r²SCAN+rVV10 run on film of WSe2(0001) [P6_3/mmc] on MoSe2(0001) [P6_3/mmc] finished: separation work = 0.391 J m⁻², minimum atom–atom distance between film and substrate = 3.75 Å, interfacial dipole shift = -0.0953 eV
r²SCAN+rVV10 run on film of BaPd(010) [Cmcm] on NbRuSb(110) [F-43m] (remark: this method failed a lab check: work of separation) finished: separation work = 1.61 J m⁻²
r²SCAN+rVV10 run on film of Ga2O3(0001) [R-3c] on Se(10-10) [P3_121] finished: separation work = 0.542 J m⁻², minimum atom–atom distance between film and substrate = 2.65 Å, interfacial dipole shift = 1.13 eV
r²SCAN+rVV10 run on P21/c MoO2(10-1) on Fm-3m HfO2(110), fit 3 (remark: this method failed a lab check: work of separation) finished: separation work = 1.42 J m⁻²